{"formula": "YSb2O4Cl", "sg": "P4212", "xc": "r2SCAN", "theoretical minimum direct band gap [eV]": 3.07}
{"formula": "HgBe4Te5", "sg": "I-4m2, tetragonal", "xc": "HSE06", "theoretical minimum direct band gap [eV]": 2.23}